Calculated properties

DFT-r2SCAN gives FeCo8Ir2 in C2/m an electrons per atom (filled shells, Fe 3d) of 6.7, a band centre from the Fermi level (filled shells, Fe 3d) of -3.16 eV, an electrons per atom (filled shells, Co 3d) of 7.7, a band centre from the Fermi level (filled shells, Co 3d) of -2.89 eV, an electrons per atom (filled shells, Ir 5d) of 8.1 and a band centre from the Fermi level (filled shells, Ir 5d) of -3.71 eV.

DFT-r2SCAN gives ZrRh6Si4 in P-6m2 an electrons per atom (filled shells, Zr 4d) of 2.8, a band centre from the Fermi level (filled shells, Zr 4d) of -2.86 eV, an electrons per atom (filled shells, Rh 4d) of 8.4, a band centre from the Fermi level (filled shells, Rh 4d) of -3.26 eV, an electrons per atom (filled shells, Si 3p) of 2.7 and a band centre from the Fermi level (filled shells, Si 3p) of -4.57 eV.

DFT-r2SCAN gives Ba2Cu2In in C2/c an electrons per atom (filled shells, In 5p) of 3.1 and a band centre from the Fermi level (filled shells, In 5p) of -1.45 eV.

DFT-r2SCAN gives BaPdAuGaSn in P4/nmm an electrons per atom (filled shells, Ba 5p) of 6.0, a band centre from the Fermi level (filled shells, Ba 5p) of -13.54 eV, an electrons per atom (filled shells, Pd 4d) of 9.4, a band centre from the Fermi level (filled shells, Pd 4d) of -3.13 eV, an electrons per atom (filled shells, Au 5d) of 9.7 and a band centre from the Fermi level (filled shells, Au 5d) of -4.79 eV.

DFT-r2SCAN predicts that LaMnSi2 in Pnma has an electrons per atom (filled shells, La 5d) of 2.4, a band centre from the Fermi level (filled shells, La 5d) of -2.64 eV, an electrons per atom (filled shells, La 4f) of 0.2, a band centre from the Fermi level (filled shells, La 4f) of -1.84 eV, an electrons per atom (filled shells, Mn 3d) of 5.7 and a band centre from the Fermi level (filled shells, Mn 3d) of -2.76 eV.

DFT-r2SCAN gives InGa5Al in P4/mmm an electrons per atom (filled shells, Ga 4p) of 1.9, a band centre from the Fermi level (filled shells, Ga 4p) of -4.25 eV, an electrons per atom (filled shells, Al 3p) of 1.8 and a band centre from the Fermi level (filled shells, Al 3p) of -5.09 eV.

DFT-r2SCAN gives La2MnPd4As3 in P-4m2 an electrons per atom (filled shells, Pd 4d) of 9.3, a band centre from the Fermi level (filled shells, Pd 4d) of -3.53 eV, an electrons per atom (filled shells, As 4s) of 1.6, a band centre from the Fermi level (filled shells, As 4s) of -11.67 eV, an electrons per atom (filled shells, As 4p) of 3.7 and a band centre from the Fermi level (filled shells, As 4p) of -3.74 eV.

DFT-r2SCAN gives MnPtRhO6 in P-31c an electrons per atom (filled shells, O 2p) of 4.8 and a band centre from the Fermi level (filled shells, O 2p) of -4.34 eV.

DFT-r2SCAN gives BaPb3Ti4O12 in Pmm2 an electrons per atom (filled shells, Ba 5p) of 5.9, a band centre from the valence band top (filled shells, Ba 5p) of -10.72 eV, an electrons per atom (filled shells, Pb 6s) of 1.8, a band centre from the valence band top (filled shells, Pb 6s) of -5.42 eV, an electrons per atom (filled shells, Pb 6p) of 0.9 and a band centre from the valence band top (filled shells, Pb 6p) of -3.43 eV.

DFT-r2SCAN gives Sn2SbO6 in P42/mnm an electrons per atom (filled shells, Sn 5s) of 0.7, a band centre from the Fermi level (filled shells, Sn 5s) of -9.39 eV, an electrons per atom (filled shells, Sn 5p) of 0.9, a band centre from the Fermi level (filled shells, Sn 5p) of -7.04 eV, an electrons per atom (filled shells, Sb 5s) of 1.2 and a band centre from the Fermi level (filled shells, Sb 5s) of -9.04 eV.

r2SCAN+rVV10 gives ZnS2O6F2 in P-3 an electrons per atom (filled shells, F 2p) of 5.4 and a band centre from the valence band top (filled shells, F 2p) of -4.86 eV.

DFT-r2SCAN gives CaLaMgGa in F-43m an electrons per atom (filled shells, Ga 4p) of 2.8 and a band centre from the Fermi level (filled shells, Ga 4p) of -1.45 eV.

DFT-r2SCAN predicts that UAuSi in P-6m2 has an electrons per atom (filled shells, U 6d) of 2.6, a band centre from the Fermi level (filled shells, U 6d) of -2.96 eV, an electrons per atom (filled shells, U 5f) of 3.0, a band centre from the Fermi level (filled shells, U 5f) of -0.65 eV, an electrons per atom (filled shells, Au 5d) of 9.4 and a band centre from the Fermi level (filled shells, Au 5d) of -5.77 eV.

r2SCAN+rVV10 predicts that C10H14N3O8P in P-1 has an electrons per atom (filled shells, O 2p) of 4.5, a band centre from the valence band top (filled shells, O 2p) of -3.25 eV, an electrons per atom (filled shells, N 2p) of 1.9 and a band centre from the valence band top (filled shells, N 2p) of -7.65 eV.

r2SCAN+rVV10 gives CaY2ScBi4 in P2/m an electrons per atom (filled shells, Y 4d) of 1.9, an electrons per atom (filled shells, Sc 3d) of 1.7, a band centre from the Fermi level (filled shells, Sc 3d) of -1.41 eV, an electrons per atom (filled shells, Bi 6s) of 1.7, a band centre from the Fermi level (filled shells, Bi 6s) of -10.22 eV and an electrons per atom (filled shells, Bi 6p) of 4.0.

r2SCAN+rVV10 predicts that Na3Tl3HgBr8 in R-3m has an electrons per atom (filled shells, Tl 6s) of 1.9, a band centre from the valence band top (filled shells, Tl 6s) of -3.58 eV, an electrons per atom (filled shells, Tl 6p) of 0.8, an electrons per atom (filled shells, Hg 5d) of 10, a band centre from the valence band top (filled shells, Hg 5d) of -5.83 eV and an electrons per atom (filled shells, Br 4p) of 5.5.

DFT-r2SCAN predicts that K2TlScF6 in R-3 has an electrons per atom (filled shells, K 3p) of 6.0, a band centre from the valence band top (filled shells, K 3p) of -10.98 eV, an electrons per atom (filled shells, Tl 6s) of 1.9, a band centre from the valence band top (filled shells, Tl 6s) of -1.85 eV, an electrons per atom (filled shells, Tl 6p) of 0.4 and a band centre from the valence band top (filled shells, Tl 6p) of -2.86 eV.

r2SCAN+rVV10 predicts that K2TcBr2Cl4 in C2/m has an electrons per atom (filled shells, K 3p) of 6.0, a band centre from the valence band top (filled shells, K 3p) of -12.05 eV, an electrons per atom (filled shells, Tc 4d) of 5.2, a band centre from the valence band top (filled shells, Tc 4d) of -2.72 eV, an electrons per atom (filled shells, Br 4p) of 5.4 and a band centre from the valence band top (filled shells, Br 4p) of -1.53 eV.

DFT-r2SCAN gives CrPt6Zn in P4/mmm an electrons per atom (filled shells, Cr 3d) of 4.9, a band centre from the Fermi level (filled shells, Cr 3d) of -2.19 eV, an electrons per atom (filled shells, Pt 5d) of 9.0, a band centre from the Fermi level (filled shells, Pt 5d) of -3.55 eV, an electrons per atom (filled shells, Zn 3d) of 10 and a band centre from the Fermi level (filled shells, Zn 3d) of -7.23 eV.

DFT-r2SCAN predicts that Rb2GeO3 in P21/c has an electrons per atom (filled shells, Rb 4p) of 6.0, a band centre from the valence band top (filled shells, Rb 4p) of -9.22 eV, an electrons per atom (filled shells, Ge 4s) of 0.6, a band centre from the valence band top (filled shells, Ge 4s) of -7.16 eV, an electrons per atom (filled shells, Ge 4p) of 1.0 and a band centre from the valence band top (filled shells, Ge 4p) of -3.21 eV.

DFT-r2SCAN predicts that Ba2ScV3O11 in P21/c has an electrons per atom (filled shells, O 2p) of 4.9 and a band centre from the valence band top (filled shells, O 2p) of -1.97 eV.

r2SCAN+rVV10 gives AsTe in Fm-3m an electrons per atom (filled shells, As 4s) of 1.9, a band centre from the Fermi level (filled shells, As 4s) of -10.81 eV, an electrons per atom (filled shells, As 4p) of 3.3, a band centre from the Fermi level (filled shells, As 4p) of -3.57 eV, an electrons per atom (filled shells, Te 5s) of 1.9 and a band centre from the Fermi level (filled shells, Te 5s) of -11.79 eV.

r2SCAN+U predicts that Rb4BaMn3F12 in Im-3m has an electrons per atom (filled shells, Rb 4p) of 6.0, a band centre from the valence band top (filled shells, Rb 4p) of -10.37 eV, an electrons per atom (filled shells, Ba 5p) of 5.9, a band centre from the valence band top (filled shells, Ba 5p) of -11.44 eV, an electrons per atom (filled shells, Mn 3d) of 5.1 and a band centre from the valence band top (filled shells, Mn 3d) of -1.99 eV.

DFT-r2SCAN gives TaNi5Zn4 in P4/mmm an electrons per atom (filled shells, Ta 5d) of 4.2, a band centre from the Fermi level (filled shells, Ta 5d) of -2.74 eV, an electrons per atom (filled shells, Ni 3d) of 9.0, a band centre from the Fermi level (filled shells, Ni 3d) of -1.95 eV, an electrons per atom (filled shells, Zn 3d) of 10 and a band centre from the Fermi level (filled shells, Zn 3d) of -7.45 eV.

DFT-r2SCAN gives CaAuSi in P63/mmc an electrons per atom (filled shells, Au 5d) of 9.6, a band centre from the Fermi level (filled shells, Au 5d) of -5.22 eV, an electrons per atom (filled shells, Si 3p) of 3.6 and a band centre from the Fermi level (filled shells, Si 3p) of -2.44 eV.

r2SCAN+U predicts that SrCu2(SeO3)2Cl2 in P21 has an electrons per atom (filled shells, Cu 3d) of 9.2, a band centre from the valence band top (filled shells, Cu 3d) of -3.21 eV, an electrons per atom (filled shells, Se 4p) of 2.1, a band centre from the valence band top (filled shells, Se 4p) of -4.80 eV, an electrons per atom (filled shells, Cl 3p) of 5.7 and a band centre from the valence band top (filled shells, Cl 3p) of -1.19 eV.

DFT-r2SCAN gives Rb3YAc2O6 in C2/m an electrons per atom (filled shells, Rb 4p) of 5.9, a band centre from the valence band top (filled shells, Rb 4p) of -10.23 eV, an electrons per atom (filled shells, Y 4d) of 1.2, a band centre from the valence band top (filled shells, Y 4d) of -1.46 eV, an electrons per atom (filled shells, Ac 6d) of 1.2 and a band centre from the valence band top (filled shells, Ac 6d) of -1.56 eV.

DFT-r2SCAN gives Ru2MnAl in Fm-3m an electrons per atom (filled shells, Ru 4d) of 7.5, a band centre from the Fermi level (filled shells, Ru 4d) of -2.52 eV, an electrons per atom (filled shells, Mn 3d) of 5.5, a band centre from the Fermi level (filled shells, Mn 3d) of -2.67 eV, an electrons per atom (filled shells, Al 3p) of 2.2 and a band centre from the Fermi level (filled shells, Al 3p) of -3.44 eV.

DFT-r2SCAN gives La8IrAl2 in C2/m an electrons per atom (filled shells, Al 3p) of 2.1 and a band centre from the Fermi level (filled shells, Al 3p) of -1.34 eV.

DFT-r2SCAN gives CaNiSi in P213 an electrons per atom (filled shells, Ni 3d) of 9.0, a band centre from the Fermi level (filled shells, Ni 3d) of -2.22 eV, an electrons per atom (filled shells, Si 3p) of 3.5 and a band centre from the Fermi level (filled shells, Si 3p) of -2.85 eV.

DFT-r2SCAN predicts that ScZnInSn in Pmmm has an electrons per atom (filled shells, In 5p) of 2.4, a band centre from the Fermi level (filled shells, In 5p) of -3.66 eV, an electrons per atom (filled shells, Sn 5s) of 1.4, a band centre from the Fermi level (filled shells, Sn 5s) of -7.74 eV, an electrons per atom (filled shells, Sn 5p) of 3.0 and a band centre from the Fermi level (filled shells, Sn 5p) of -3.44 eV.

DFT-r2SCAN predicts that La2Au6Zn in P-3m1 has an electrons per atom (filled shells, La 5d) of 2.2, a band centre from the Fermi level (filled shells, La 5d) of -3.15 eV, an electrons per atom (filled shells, La 4f) of 0.2, a band centre from the Fermi level (filled shells, La 4f) of -2.63 eV, an electrons per atom (filled shells, Au 5d) of 9.7 and a band centre from the Fermi level (filled shells, Au 5d) of -4.60 eV.